Simulation summary

With PBE, we obtain for ScGaN2(11-20) surface (space group P3m1) (d_slab = 8.4 Å) (remark: doubtful: it includes the strain energy of another functional's geometry) a surface formation energy of 1.40 J/m^2.
Calculations on Hf2ZrS2Se4 (space group Cm) with SevenNet-0+D3(BJ) (machine-learned potential) (remark: without LO-TO splitting) yield a top zone-centre optical mode of 295 cm^-1.